First-principles data

| Compound | Case | Theory | Remark | Result |
|---|---|---|---|---|
| bare NiSi(010), in the setting Pnma, whose b is the shortest axis | surface Si atom (bonded to 6 Ni, and to Ti of the adsorbate; 1.4 Å below the adsorbate-free surface's top heavy atom) beside reacted TiCl4 (split into Cl3Ti (on Ni and Si) and Cl (on Si)), coverage 0.89 per nm² | RPBE ΔSCF on r2SCAN+rVV10 geometries | its lab check passed, but had no case like this; the thin slab distorts; the surface is metastable, as it has a lower form; other products may be lower | Si 2p3/2 core-level binding energy relative to EF (calibrated against one experimental peak) 99.44 eV; EB(Si 2p3/2) − EB(substrate Si 2p3/2) -0.24 eV |
| uncovered (111) face of CoSi2 with a terminal silicon–cobalt–silicon trilayer | surface Si atom (bonded to 4 Co and 3 Si; 1.4 Å below the surface's top heavy atom; one of 9 alike) | r2SCAN ΔSCF on r2SCAN+rVV10 geometries | its lab check passed, but had no case like this | Si 2p3/2 core-level binding energy relative to EF (calibrated against one experimental peak) 99.23 eV; EB(Si 2p3/2) − EB(substrate Si 2p3/2) -0.16 eV; initial-state term of ΔEB(Si 2p3/2) relative to the substrate line -0.12 eV; Si 2p3/2 XPS shift due to final-state effects, measured from the substrate's own peak -0.04 eV |
| bare (100)-oriented silicon surface with asymmetric dimers in a primitive (2×2) pattern | surface Si atom (bonded to 3 Si, and to N of the adsorbate; 0.3 Å below the adsorbate-free surface's top heavy atom) beside intact adsorbed SiH3(NMe2), surface coverage 0.85 nm⁻² | PBEsol ΔSCF on r2SCAN+rVV10 geometries | its lab check passed, but had no case like this; at best metastable, as a reacted form is lower | BE(Si 2p3/2) relative to E_vac of the surface prior to adsorption (single-line experimental calibration) 105.01 eV; EB(Si 2p3/2) − EB(substrate Si 2p3/2) 0.67 eV |
| clean (111) surface of rhodium | Si atom (in ISi; bonded to I, and to 3 Rh of the surface) of reacted SiI4 (split into ISi (on Rh) and 3 × I (on Rh)), surface coverage 1.01 nm⁻² | RPBE ΔSCF on r2SCAN+rVV10 geometries | its lab check passed, but had no case like this; other products may be lower | Si 2p3/2 core-level binding energy relative to EF (calibrated against one experimental peak) 99.43 eV |
| amorphous SiO2 after drying, with 1.4 free OH/nm² and exposed, strained Si centers | surface Si atom (bonded to 4 O, and to C of the adsorbate; 1.5 Å below the adsorbate-free surface's top heavy atom) beside intact adsorbed pyrrole, surface coverage 0.69 nm⁻² | HSE06 ΔSCF on r2SCAN+rVV10 geometries | its lab check passed, but had no case like this; one small patch, and a learned potential made the glass; the surface is metastable, as it has a lower form | BE(Si 2p3/2) relative to E_vac of the surface prior to adsorption (single-line experimental calibration) 108.92 eV; EB(Si 2p3/2) − EB(substrate Si 2p3/2) 0.07 eV |
| Si0.5Ge0.5(100) with OH and H coadsorbed at the Si and Ge sites, respectively, of every dimer, on alternate sides of the row | surface Si atom (bonded to O and 3 Ge; 1.5 Å below the surface's top heavy atom) | HSE06 ΔSCF on r2SCAN+rVV10 geometries | one random arrangement of the alloy | vacuum-referenced Si 2p3/2 core-level binding energy calibrated against one experimental peak 104.65 eV; EB(Si 2p3/2) − EB(substrate Si 2p3/2) 0.91 eV |
| β-Si3N4(0001) with 6.0 NH2 and 6.0 NH per nm² | Si atom (in Cl3Si; bonded to 3 Cl, and to N of the surface) of the adsorbed product of the step N-H* + SiCl4 → N-SiCl3* + HCl, coverage 0.67 per nm² | HSE06 ΔSCF on r2SCAN+rVV10 geometries | its lab check passed, but had no case like this; the product may have lower forms | BE(Si 2p3/2) relative to E_vac of the surface prior to adsorption (single-line experimental calibration) 107.46 eV; EB(Si 2p3/2) − EB(substrate Si 2p3/2) 2.78 eV |
| bare TiSi2 (001) substrate (C54 phase) | surface Si atom (bonded to 4 Ti and 2 Si, and to Si of the adsorbate; level with the adsorbate-free surface's top heavy atom) beside reacted Si2H6 (split into 2 × SiH3 (on Si and Ti)), surface coverage 0.64 nm⁻² | r2SCAN ΔSCF on r2SCAN+rVV10 geometries | its lab check passed, but had no case like this; the thin slab distorts; the surface is metastable, as it has a lower form; other products may be lower | Si 2p3/2 core-level binding energy relative to EF (calibrated against one experimental peak) 99.21 eV; EB(Si 2p3/2) − EB(substrate Si 2p3/2) 0.24 eV; initial-state term of ΔEB(Si 2p3/2) relative to the substrate line 0.29 eV; Si 2p3/2 XPS shift due to final-state effects, measured from the substrate's own peak -0.05 eV |
| amorphous InGaZnO4 with 6.9 OH per nm² | Si atom (in ClHSi; bonded to H and Cl, and to 2 O of the surface) of the adsorbed product of the step O-H* + O-SiHCl2* → (O)2SiHCl* + HCl (earlier: SiHCl3 binds at O-H and loses Cl as HCl), coverage 0.86 per nm² | r2SCAN ΔSCF on r2SCAN+rVV10 geometries | its lab check passed, but had no case like this; one small patch, and a learned potential made the glass; the surface is metastable, as it has a lower form; the product may have lower forms | BE(Si 2p3/2) relative to E_vac of the surface prior to adsorption (single-line experimental calibration) 106.86 eV |
| Ru(0001) surface with a 1/4 ML p(2×2) oxygen adlayer in hcp hollow sites | Si atom (bonded to 3 H and Cl) of intact adsorbed SiH3Cl, surface coverage 0.99 nm⁻² | r2SCAN ΔSCF on r2SCAN+rVV10 geometries | its lab check passed, but had no case like this; at best metastable, as a reacted form is lower | Si 2p3/2 core-level binding energy relative to EF (calibrated against one experimental peak) 101.40 eV |
| clean RuAl(110) slab | Si atom (in Cl2Si; bonded to 2 Cl, and to Ru of the surface) of reacted SiCl4 (split into Cl2Si (on Ru) and 2 × Cl (on Al and Ru)), surface coverage 1.00 nm⁻² | r2SCAN ΔSCF on r2SCAN+rVV10 geometries | its lab check passed, but had no case like this; other products may be lower | Si 2p3/2 core-level binding energy relative to EF (calibrated against one experimental peak) 100.69 eV |
| Ir(111)-(2×2) with 0.25 ML of O in fcc sites | Si atom (in Cl2Si; bonded to 2 Cl, and to O and Ir of the surface) of reacted Si2Cl6 (split into Cl2Si (on Ir and O), Cl3OSi (with O from the slab, on Ir) and Cl (on Ir)), surface coverage 0.98 nm⁻² | PBEsol ΔSCF on r2SCAN+rVV10 geometries | its lab check passed, but had no case like this; other products may be lower | Si 2p3/2 core-level binding energy relative to EF (calibrated against one experimental peak) 101.42 eV |
| amine-functionalized monoclinic HfO2(001) bearing 3.8 bridging NH2 and 3.8 bridging OH groups per square nanometer | Si atom (in C3H9Si; bonded to 3 C, and to N of the surface) of the adsorbed product of the step N-H* + SiMe3(NMe2) → N-SiMe3* + HNMe2, surface coverage 0.95 nm⁻² | HSE06 ΔSCF on r2SCAN+rVV10 geometries | its lab check passed, but had no case like this; the surface is metastable, as it has a lower form; the product may have lower forms | BE(Si 2p3/2) relative to E_vac of the surface prior to adsorption (single-line experimental calibration) 104.75 eV |
| gaseous silicon dichloride (SiCl2) | Si atom (bonded to 2 Cl), free gas-phase molecule | HSE06 ΔSCF on r2SCAN+rVV10 geometries | - | vacuum-referenced Si 2p3/2 core-level binding energy calibrated against one experimental peak 109.43 eV; shift in Si 2p3/2 core ionisation energy relative to silicon attached to 4 H in SiH4 gas 2.33 eV |